Mg₂IrH₅ in I4mm, no. 107
functional: r²SCAN
ρ: 5.63 g/cc
E_hull (compound itself excluded from the hull): -16 meV per atom
atomization energy per atom: 3.20 eV/atom

LaPaPd₂Si₆ in P4mm, no. 99
functional: r²SCAN
ρ: 7.01 g/cc
E_hull (compound itself excluded from the hull): 69 meV per atom
atomization energy per atom: 5.24 eV/atom
DOS at the Fermi level: 0.35 per eV per atom

potassium chlorite in Cmcm, no. 63
functional: GW (G₀W₀@r2SCAN)
computed band gap Eg: 6.03 eV

Li₂NiGe₃ in P6₃/mmc, no. 194
functional: r²SCAN
heat of formation: -0.24 eV/atom

zinc imide in P4/nmm, no. 129
functional: rev-vdW-DF2
magnetic moment: 0.00 μ_B/atom

Mg2CdAs2 in I-42d
functional: HSE
computed minimum vertical gap between the valence and conduction bands: 1.36 eV

lithium thioindate in Pna2₁, no. 33
functional: r²SCAN
ion-clamped dielectric constant: 4.59
lowest zone-centre optical mode frequency: 56 cm-1
frequency of the highest optical mode at the Γ point (LO–TO splitting included): 410 cm-1
average polar-mode frequency ⟨ω⟩: 219 cm-1

LiTaN₂ in P6₃/mmc, no. 194
functional: r2SCAN+rVV10
computed minimum vertical gap between the valence and conduction bands: 1.83 eV

TiTa₆W in R3m, no. 160
functional: anisotropic Eliashberg theory in PBEsol
Tc (aniso. Eliashberg): 7.9 K

LiTaO₂ in R3m, no. 160
functional: GGA-PBEsol
heat of formation: -2.44 eV/atom

barium titanium selenide in P6₃/mmc, no. 194
functional: rev-vdW-DF2
magnetic moment: 0.00 μ_B/atom

ThZrP₂ in R3̄m, no. 166
functional: r²SCAN
heat of formation: -1.61 eV/atom